{"compound": "alpha-cristobalite SiO2 (101) surface carrying 4.9 × 10¹⁴ single silanols/cm²", "system": "band of the Si-O stretch of OH bonded to Si (mixed with the motion of the slab's own bonds; 2 modes per cell) at the reacting site after the step O-H* + SiH2I2 → O-SiH2I* + HI, supercell cross-section 1.6 nm²", "method": "r2SCAN+rVV10", "remark": "such values missed their lab check in r2SCAN+rVV10; the product may have lower forms", "harmonic wavenumber of the band's lowest mode [cm-1]": 942, "harmonic wavenumber of the band's highest mode [cm-1]": 962, "harmonic wavenumber (as seen by a field normal to the surface) [cm-1]": 947, "harmonic wavenumber (as seen by a field parallel to the surface) [cm-1]": 952}